Calculated properties

Within HSE06+SOC, holes in Ba2LaTaO6 (P21/c) is found to have a highest power factor normalised by the relaxation time at room temperature of 22 ×10¹⁰ W/(m K² s), a highest power factor normalised by the relaxation time at 600 K of 33 ×10¹⁰ W/(m K² s) and a highest power factor normalised by the relaxation time at 900 K of 39 ×10¹⁰ W/(m K² s). SnZn₂Rh₄Mn (P4/mmm, no. 123) was studied in r2SCAN+SOC, where its orbital magnetic moment of manganese with spins along the b axis equals 0.023 Bohr magnetons, its orbital magnetic moment of rhodium with spins along the b axis equals -0.005 Bohr magnetons and its orbital moment per Mn atom (M ∥ c) equals 0.024 Bohr magnetons.